First-principles data

unpassivated a-HfO2 slab without adsorbates, reaction [C6H5N]H* + Ru(EtCp)2 → [C6H5N]Ru(EtCp)* + EtCpH (Ru(EtCp)2 = bis(ethylcyclopentadienyl)ruthenium) at a full inhibitor layer of aniline (bound by aniline → C6H6N* + H*; 1.7 per nm²), 1.19 nm² supercell
functional: HSE06-D3(BJ)//r2SCAN+rVV10
remark: not checked against measurements; one patch of a glass that a learned potential made
apparent activation energy relative to the separated reactants: 2.38 eV
energy of the adsorbed products relative to the separated reactants: 1.51 eV
overall reaction energy, separated reactants to separated products: 2.12 eV

bare TaN(100), cubic phase, distorted, reaction MoO2Cl2 → MoOCl2* + O* at a full inhibitor layer of pyridine (bound by pyridine → C5H4N* + ½ H2; 5.2 per nm²), 1.54 nm² supercell
functional: rev-vdW-DF2//r2SCAN+rVV10
remark: not checked against measurements; the ideal slab's distortion is peculiar to this cell; the reference layer relaxed to a lower form
apparent activation energy relative to the separated reactants: 0.87 eV
shift of the transition-state energy by the inhibitor, inhibited less uninhibited surface, each at its best site: 5.45 eV
energy of the adsorbed products relative to the separated reactants: -0.53 eV

TiN(111), with a full layer of O in the places of the next N, and H on one O in three, carrying the product of O-H* + CoCp(CO)2 → O-Co(CO)2* + CpH, reaction Co(CO)2* + H2 → CoH(CO)2* + H* (with that H on an atom that held the fragment), 0.93 nm² supercell
functional: optB88-vdW//r2SCAN+rVV10
remark: not checked against measurements; the precursor's own reaction is doubtful
apparent activation energy relative to the separated reactants: 0.41 eV
energy of the adsorbed products relative to the separated reactants: 0.38 eV

amorphous TiO2 with 4.1 OH per nm², reaction O-H* + Mo(C6H6)2 → O-Mo(C6H6)(C6H6·H)*, 1.46 nm² cell
functional: optB88-vdW//r2SCAN+rVV10
remark: r2SCAN+rVV10 missed its lab check on barriers; a lower path may exist; a structure isn't fully relaxed; one patch of a glass that a learned potential made; the path was followed in a higher electronic state
apparent activation energy relative to the separated reactants: 0.02 eV